DFT results

crystal & space group & functional & volumetric mass density [g/cm^3] & E$_{compound}$ − E$_{competing}$ phases [meV atom⁻¹] & E$_{coh}$ [eV per atom] \\
\hline
monoclinic MoScO$_4$ & C2/m & r2SCAN meta-GGA & 4.94 & 50 & 6.31 \\